{"formula": "entrance-channel complex of the gas-phase In(CH3)3 + CH3OH → In(CH3O)(CH3)2 + CH4 protolysis", "case": "multiplicity = 1", "xc": "ωB97X-D3(BJ)", "d(In–C) for the bond broken by the reaction [angstrom]": 2.16, "Mayer bond order for the indium–carbon bond that undergoes cleavage in the reaction": 1.03, "d(H–O) for the bond broken by the reaction [angstrom]": 0.96, "Mayer bond order for the hydrogen–oxygen bond that undergoes cleavage in the reaction": 0.96, "d(In–O) for the bond formed by the reaction [angstrom]": 2.42, "Mayer bond index of the In-O bond that the reaction creates": 0.18}
{"formula": "gaseous InMe(acac)⁻", "case": "singlet, anion of: (acetylacetonato)(methyl)indium", "xc": "ωB97X-D3(BJ)", "central atom–ligand distance d(In–C) [angstrom]": 2.275, "min. In-O distance (centre to ligand) [angstrom]": 2.463, "largest In–O separation between centre and ligand [angstrom]": 2.468, "angle C-In-O [°]": 87, "angle O-In-O [°]": 74}
{"formula": "gaseous InMe(NMe2)", "case": "name: (dimethylamido)(methyl)indium", "xc": "ωB97X-D3(BJ)", "central atom–ligand distance d(In–C) [angstrom]": 2.185, "In–N separation [angstrom]": 2.040, "angle C-In-N [°]": 114}
{"formula": "gaseous InMe(OSiH3)", "case": "name: methyl(siloxo)indium", "xc": "ωB97X-D3(BJ)", "In–C separation [angstrom]": 2.194, "In–O separation [angstrom]": 2.011, "angle C-In-O [°]": 110}